Simulation summary

According to GGA-PBEsol, Ni3IrFe2B6 (space group Amm2) has a volume of 8.2 Å³/atom.
According to MACE-MPA-0 (machine-learned potential), SnSiO4 (space group Cmmm) (in the SnGeO4 lattice) has a lowest optical phonon at the zone centre (negative if imaginary) of 148.3 cm⁻¹.